{"compound": "Mo((CH3)3CN)2Cl2 adsorbed on Mo(110) precovered with 24.0 B per nm²", "system": "in-plane cell area 1.75 nm²", "method": "r2SCAN+rVV10//rev-vdW-DF2", "remark": "the same calculation in rev-vdW-DF2 missed its lab check on clean surfaces; an adsorbed state may be short-lived; the search may have missed a lower arrangement of the layer", "surface binding energy of the adsorbate, E_b (negative if bound) [eV]": -3.60}
{"compound": "Ru(acac)3 adsorbed on Ru(10-15) precovered with 5.9 NH per nm²", "system": "1.69 nm² cell, acac: acetylacetonate", "method": "RPBE//rev-vdW-DF2", "remark": "the same calculation in rev-vdW-DF2 missed its lab check on clean surfaces; the layer rearranges into a higher form than its reference, and a lower one may exist; the search may have missed a lower arrangement of the layer", "surface binding energy of the adsorbate, E_b (negative if bound) [eV]": 2.30, "ΔΔE_ads vs. clean surface (positive = weaker binding) [eV]": 3.75}
{"compound": "HI* on NiSi2(111) (Si-terminated) with 6.9 I per nm² pre-adsorbed", "system": "in-plane cell area 1.15 nm²", "method": "optB88-vdW//rev-vdW-DF2", "remark": "the same calculation in rev-vdW-DF2 missed its lab check on clean surfaces; an adsorbed state may be short-lived", "surface binding energy of the adsorbate, E_b (negative if bound) [eV]": -0.39}
{"compound": "additional CH3 on Ir(211) already covered with 8.2 CH3/nm²", "system": "in-plane cell area 1.09 nm²", "method": "optB88-vdW//rev-vdW-DF2", "remark": "the same calculation in rev-vdW-DF2 missed its lab check on clean surfaces", "surface binding energy of the adsorbate, E_b (negative if bound) [eV]": -1.40, "ΔΔE_ads vs. clean surface (positive = weaker binding) [eV]": 1.20}